Relaxed structures from a DFT study of these cases:
- Nb in place of one Rh atom 0.5 Å below the Si-terminated MnP-type RhSi(011) surface; axes b < a < c
- Nb in place of one Rh atom 0.8 Å below the Si-terminated MnP-type RhSi(011) surface; axes b < a < c
- Nb in place of one Rh atom 3.3 Å below the Si-terminated MnP-type RhSi(011) surface; axes b < a < c

They can include metastable forms, forms that only their symmetry keeps from distorting, and reference structures, such as a clean host or a free molecule. Many lattices were held, and may come from another functional. Learned potentials proposed many of the starting structures, and made any amorphous part.

A slab (1 Nb, 31 Rh and 32 Si atoms), relaxed in rev-vdW-DF2 with the first 20 atoms held:
64
Lattice="9.0261 0 0 -2.1576 8.7645 0 0 0 23.6" pbc="T T F"
Si 0.008 1.305 5.5
Si 6.682 4.062 5.5
Si 3.442 5.688 5.5
Si 1.09 8.444 5.5
Rh -0.078 3.615 6.226
Rh 4.418 3.594 6.226
Rh -1.174 7.976 6.226
Rh 3.356 7.998 6.226
Rh 2.271 1.739 6.491
Rh 6.801 1.761 6.491
Rh 1.209 6.143 6.491
Rh 5.705 6.121 6.491
Si 4.537 1.292 7.217
Si 2.185 4.05 7.217
Si -1.054 5.675 7.217
Si 5.619 8.432 7.217
Si 1.077 0.468 8.293
Si 7.751 3.225 8.293
Si 4.511 4.85 8.293
Si 2.159 7.607 8.293
Rh 5.5 2.732 9.052
Rh 1.015 2.771 9.052
Rh -0.084 7.11 9.06
Rh 4.445 7.152 9.055
Rh 3.343 0.878 9.283
Rh 7.895 0.921 9.271
Rh 2.311 5.294 9.297
Rh 6.786 5.257 9.28
Si 5.622 0.447 10.01
Si 3.269 3.18 10.02
Si 0.038 4.825 10.006
Si 6.706 7.574 9.982
Si -0.181 2.375 11.101
Si 5.594 4 11.096
Si 3.219 6.763 11.099
Si 0.003 8.396 11.104
Rh 6.575 1.901 11.794
Rh 0.963 6.29 11.828
Rh 5.5 6.326 11.788
Rh 2.073 1.936 11.857
Rh 8.95 0.079 12.007
Rh 7.84 4.436 12.04
Rh 4.405 0.062 12.054
Rh 3.38 4.438 12.067
Si 1.098 3.986 12.788
Si -1.27 6.753 12.782
Si 4.527 8.383 12.771
Si 4.393 2.396 12.913
Si 6.709 3.084 13.929
Si 4.322 5.861 13.857
Si 0.919 1.424 13.962
Si 1.171 7.537 13.965
Rh 7.702 0.904 14.539
Rh 3.252 1.122 14.59
Rh 2.078 5.318 14.554
Rh 6.63 5.439 14.6
Rh -0.107 3.542 14.766
Rh -1.087 7.928 14.812
Rh 3.387 7.886 14.79
Nb 4.574 3.687 15.25
Si -0.119 5.841 15.333
Si 5.51 1.388 15.388
Si 2.099 3.056 15.437
Si 5.653 7.433 15.365

A slab (1 Nb, 31 Rh and 32 Si atoms), relaxed in rev-vdW-DF2 with the first 20 atoms held:
64
Lattice="9.0261 0 0 -2.1576 8.7645 0 0 0 23.6" pbc="T T F"
Si 0.008 1.305 5.5
Si 6.682 4.062 5.5
Si 3.442 5.688 5.5
Si 1.09 8.444 5.5
Rh -0.078 3.615 6.226
Rh 4.418 3.594 6.226
Rh -1.174 7.976 6.226
Rh 3.356 7.998 6.226
Rh 2.271 1.739 6.491
Rh 6.801 1.761 6.491
Rh 1.209 6.143 6.491
Rh 5.705 6.121 6.491
Si 4.537 1.292 7.217
Si 2.185 4.05 7.217
Si -1.054 5.675 7.217
Si 5.619 8.432 7.217
Si 1.077 0.468 8.293
Si 7.751 3.225 8.293
Si 4.511 4.85 8.293
Si 2.159 7.607 8.293
Rh 4.44 7.156 9.034
Rh 5.501 2.731 9.061
Rh 1.009 2.769 9.065
Rh -0.079 7.108 9.064
Rh 3.347 0.875 9.279
Rh 7.893 0.92 9.282
Rh 2.298 5.295 9.294
Rh 6.785 5.258 9.259
Si 5.624 0.446 10.005
Si 3.262 3.191 10.022
Si 0.024 4.831 10.022
Si 6.721 7.577 9.966
Si -0.203 2.375 11.111
Si 5.595 3.991 11.1
Si 3.208 6.743 11.087
Si 0.001 8.356 11.115
Rh 5.503 6.318 11.69
Rh 2.071 1.921 11.812
Rh 6.561 1.908 11.846
Rh 0.97 6.27 11.888
Rh 4.414 0.028 12.036
Rh 8.955 0.067 12.007
Rh 7.835 4.436 12.07
Rh 3.353 4.466 12.125
Si 4.55 8.348 12.742
Si 4.328 2.324 12.783
Si 1.09 3.957 12.79
Si -1.322 6.727 12.858
Si 4.57 5.789 13.819
Si 0.93 1.456 13.958
Si 6.812 3.143 14.019
Si 1.075 7.503 13.994
Rh 7.667 0.948 14.522
Rh 3.271 1.032 14.559
Rh 6.736 5.415 14.724
Rh 4.48 3.544 14.782
Rh 0.071 3.563 14.842
Nb 2.246 5.401 14.842
Rh 3.414 7.819 14.756
Rh -1.162 7.997 14.848
Si 5.485 1.423 15.326
Si 5.644 7.456 15.395
Si -0.124 5.91 15.462
Si 2.249 2.887 15.575

A slab (1 Nb, 31 Rh and 32 Si atoms), relaxed in rev-vdW-DF2 with the first 20 atoms held:
64
Lattice="9.0261 0 0 -2.1576 8.7645 0 0 0 23.6" pbc="T T F"
Si 0.008 1.305 5.5
Si 6.682 4.062 5.5
Si 3.442 5.688 5.5
Si 1.09 8.444 5.5
Rh -0.078 3.615 6.226
Rh 4.418 3.594 6.226
Rh -1.174 7.976 6.226
Rh 3.356 7.998 6.226
Rh 2.271 1.739 6.491
Rh 6.801 1.761 6.491
Rh 1.209 6.143 6.491
Rh 5.705 6.121 6.491
Si 4.537 1.292 7.217
Si 2.185 4.05 7.217
Si -1.054 5.675 7.217
Si 5.619 8.432 7.217
Si 1.077 0.468 8.293
Si 7.751 3.225 8.293
Si 4.511 4.85 8.293
Si 2.159 7.607 8.293
Rh -0.106 7.109 9.012
Rh 4.466 7.146 8.989
Rh 5.496 2.731 9.078
Rh 1.024 2.77 9.07
Rh 3.362 0.855 9.322
Rh 7.9 0.933 9.291
Rh 2.302 5.317 9.278
Rh 6.782 5.255 9.277
Si 5.664 0.42 10.031
Si 3.267 3.189 10.014
Si 0.048 4.84 10.036
Si 6.668 7.555 10.01
Si -0.106 8.376 11.02
Si -0.189 2.379 11.132
Si 5.63 4.003 11.107
Si 3.334 6.796 11.09
Rh 2.133 1.927 11.873
Rh 6.528 1.929 11.905
Rh 5.6 6.256 11.885
Rh 0.991 6.383 11.861
Rh 8.966 0.099 12.038
Rh 3.309 4.53 12.008
Rh 7.912 4.425 12.074
Nb 4.323 0.075 12.224
Si 4.603 8.296 12.777
Si 4.352 2.601 12.905
Si 1.11 4.002 12.871
Si -1.218 6.739 12.854
Si 0.99 1.359 14
Si 6.855 3.083 14.031
Si 4.416 5.659 14.007
Si 1.186 7.319 14.159
Rh 7.753 0.852 14.574
Rh 3.334 0.961 14.584
Rh 2.181 5.209 14.727
Rh 6.768 5.37 14.651
Rh 3.424 7.811 14.805
Rh 0.045 3.429 14.914
Rh -1.026 7.87 14.919
Rh 4.587 3.463 15.051
Si 5.579 1.349 15.35
Si 5.717 7.372 15.324
Si 2.304 2.961 15.453
Si -0.075 5.716 15.5
